r2SCAN run on ordered BaIn1.5Al2.5 (No. 115) finished: Bader volume averaged over Ba sites = 27.9 Å³, Bader volume averaged over In sites = 30.1 Å³, Bader volume averaged over Al sites = 22.7 Å³
r²SCAN+rVV10 run on AuTeSe (P2/c) finished: N(EF) including spin-orbit coupling = 0.19 per eV per atom
r2SCAN run on Sr8InGa2 (No. 12) finished: elastic modulus c46 = -0.9 GPa
r²SCAN+rVV10 run on MgGaAlTe2Se2 (No. 1) finished: energy above the convex hull = 45 meV/atom, cohesive energy = 3.53 eV atom⁻¹, calculated density = 4.44 g/cm^3, formation energy with SOC = -0.814 eV atom⁻¹
r²SCAN+U shifted to the HSE06 gap run on FeV2O6 (C2/m) finished: calculated onset–gap separation (E_onset − E_gap) = 0.19 eV, threshold energy for direct absorption of 10 per micrometer = 3.45 eV, α at 589 nm (direct transitions only) = 0.73 per μm, maximum theoretical PV efficiency for a 0.5-micrometer-thick absorber (direct absorption only) = 16.8 %
r2SCAN run on PdGeBi (No. 12) finished: reflectance at 450 nm = 61 %, reflectance at 550 nm = 65 %, reflectance at 633 nm = 64 %, reflectance at 650 nm = 63 %
r2SCAN run on MoSi (No. 63) finished: Bader volume averaged over Mo sites = 15.0 Å³, Bader volume averaged over Si sites = 13.1 Å³
r²SCAN+rVV10 run on C14H34B18CoOS4 (No. 1) finished: Bader volume averaged over Co sites = 8.7 Å³, Bader volume averaged over H sites = 8.5 Å³, Bader volume averaged over B sites = 5.9 Å³, Bader volume averaged over C sites = 10.2 Å³, Bader volume averaged over O sites = 16.3 Å³, Bader volume averaged over S sites = 25.2 Å³